SrCu₂SiS₄(100) [I4̄2m], 9.2 Å slab
functional: DFT-HSE06
surface energy: 0.36 J m-2

ScInSi₂O₇ [Imma]
functional: DFT-HSE06
computed E_gap: 4.59 eV

KAg2 [P63/mmc], (10-10) surface, 9.9 Å film
functional: DFT-r2SCAN
work function φ: 2.25 eV

In2BiSbTe4 [P2/m], neutral Te vacancy (next to 1 Bi, 3 In and 2 Sb), 32-atom cell
functional: DFT-r2SCAN
mean outward relaxation of the nearest neighbours around the defect: -0.574 Å
maximum host-atom displacement: 3.220 Å